[a mean-field microkinetic model on r2SCAN+rVV10//rev-vdW-DF2 (worse than guessing on published processes)] thermal ALD of Mo on Mo(110) from Mo((CH3)3CN)2(N(CH3)2)2, then O3, then H2, doses: 10 Pa for 2 s then 100 Pa for 10 s then 100 Pa for 10 s, with 5 s purges (remark: this model missed its lab check; the model has no sink for the precursor's carbon, so any that stays limits growth; saturation is unsure, as dense layers rebuild the surface; no growth of Mo, with solid MoO2 favoured; that may be false, as this functional puts deposition too far uphill): net growth per cycle (GPC) of Mo at 100 °C = 0.00 atoms/nm², net growth per cycle (GPC) of Mo at 200 °C = 0.00 atoms/nm², net growth per cycle (GPC) of Mo at 300 °C = 0.00 atoms/nm², net growth per cycle (GPC) of Mo at 400 °C = 0.023 atoms/nm²